## zirconium boride (P6/mmm), migration of the O interstitial
r2SCAN meta-GGA results
remark: not checked against measurements
classical energy barrier to three-dimensional migration (no ZPE): 1.20 eV
Em (3D diffusion, with ZPE): 1.17 eV

## pentatitanium trisilicide (P63/mcm), migration of the F interstitial
PBEsol on rescaled r2SCAN geometries results
remark: not checked against measurements
classical energy barrier to three-dimensional migration (no ZPE): 4.23 eV
3D diffusion barrier with r2SCAN zero-point correction: 4.23 eV

## wolfram (Pm-3n), migration of the He interstitial
PBEsol on rescaled r2SCAN geometries results
remark: not checked against measurements
classical energy barrier to three-dimensional migration (no ZPE): 0.11 eV
3D diffusion barrier with r2SCAN zero-point correction: 0.10 eV

## osmium (P63/mmc), migration of the C interstitial
RPBE on rescaled r2SCAN geometries results
remark: the same calculation in r2SCAN missed its lab check on diffusivities
classical energy barrier to three-dimensional migration (no ZPE): 1.58 eV
3D diffusion barrier with r2SCAN zero-point correction: 1.57 eV

## WC (P-6m2), Br migration by the interstitial mechanism, at rest Br takes a site of C and pushes that atom out
r2SCAN+rVV10 on rescaled r2SCAN geometries results
remark: not checked against measurements; the small cell strains the interstitial, raising its energy; the small cell strains the saddle, raising its energy; a lower path may have been missed
classical energy barrier to three-dimensional migration (no ZPE): 6.51 eV
3D diffusion barrier with r2SCAN zero-point correction: 6.51 eV

## zirconium disilicide (Cmcm), migration of the B interstitial, resting state: B_Si + kicked-out Si
RPBE on rescaled r2SCAN geometries results
remark: not checked against measurements; an unconverged hop may be higher
classical energy barrier to three-dimensional migration (no ZPE): 1.11 eV
3D diffusion barrier with r2SCAN zero-point correction: 1.12 eV

## IrO2 (P42/mnm), B migration by the interstitial mechanism
r2SCAN+rVV10 on rescaled r2SCAN geometries results
remark: not checked against measurements
classical energy barrier to three-dimensional migration (no ZPE): 2.99 eV
3D diffusion barrier with r2SCAN zero-point correction: 2.96 eV

## Ta4N5 (I4/m), migration of the O interstitial
PBEsol on rescaled r2SCAN geometries results
remark: not checked against measurements
classical energy barrier to three-dimensional migration (no ZPE): 2.69 eV
3D diffusion barrier with r2SCAN zero-point correction: 2.67 eV

## palladium (Fm-3m), migration of the F interstitial
r2SCAN+rVV10 on rescaled r2SCAN geometries results
remark: not checked against measurements; run without spin, though r2SCAN would give the crystal moments
classical energy barrier to three-dimensional migration (no ZPE): 0.25 eV
3D diffusion barrier with r2SCAN zero-point correction: 0.24 eV

## titanium monoaluminide (P4/mmm), migration of the Cl interstitial
PBEsol on rescaled r2SCAN geometries results
remark: not checked against measurements; run without spin, though r2SCAN would give the crystal moments
classical energy barrier to three-dimensional migration (no ZPE): 1.72 eV
3D diffusion barrier with r2SCAN zero-point correction: 1.69 eV

## tantalum(IV) carbide (Fm-3m), migration of the He interstitial
r2SCAN+rVV10 on rescaled r2SCAN geometries results
remark: not checked against measurements; the barrier differs much at the rougher settings that chose the path
classical energy barrier to three-dimensional migration (no ZPE): 0.70 eV
3D diffusion barrier with r2SCAN zero-point correction: 0.66 eV

## TiAlN2 (I41/amd), Ar migration by the interstitial mechanism, at rest Ar takes a site of N and pushes that atom out
PBEsol on rescaled r2SCAN geometries results
remark: not checked against measurements; the small cell strains the interstitial, raising its energy; the small cell strains the saddle, raising its energy
classical energy barrier to three-dimensional migration (no ZPE): 2.70 eV
3D diffusion barrier with r2SCAN zero-point correction: 2.70 eV

## molybdenum monophosphide (P-6m2), migration of the F interstitial
RPBE on rescaled r2SCAN geometries results
remark: not checked against measurements
classical energy barrier to three-dimensional migration (no ZPE): 2.19 eV
3D diffusion barrier with r2SCAN zero-point correction: 2.16 eV

## TiC (Fm-3m), Cl migration by the interstitial mechanism, at rest Cl takes a site of C and pushes that atom out
PBEsol on rescaled r2SCAN geometries results
remark: not checked against measurements; the lowest interstitial has a host atom off its site, which may take a high barrier to reach; the small cell strains the saddle, raising its energy; a lower path may have been missed
classical energy barrier to three-dimensional migration (no ZPE): 5.61 eV
3D diffusion barrier with r2SCAN zero-point correction: 5.59 eV

## moly disilicide (I4/mmm), migration of the B interstitial
r2SCAN+rVV10 on rescaled r2SCAN geometries results
remark: not checked against measurements
classical energy barrier to three-dimensional migration (no ZPE): 2.75 eV
3D diffusion barrier with r2SCAN zero-point correction: 2.70 eV